compound; space group; theory; calculated band gap [eV]
SrZnI4; #23; r²SCAN+rVV10; 3.57